PBEsol predicts that the band of the O-H stretch of OH bonded to Ru and Si (one mode per cell) at the reacting site after the step O-Ru(C5H5)* + HCOOH → O-Ru(O2CH)* + CpH (earlier: RuCp2 binds at O-H and loses Cp as CpH) on hydroxylated α-cristobalite SiO2(101) (single silanols, 4.9 OH/nm²) (1.6 nm² per periodic cell) (remark: the product may have lower forms) has a mean length of the bonds involved in the stretch of 0.975 Å.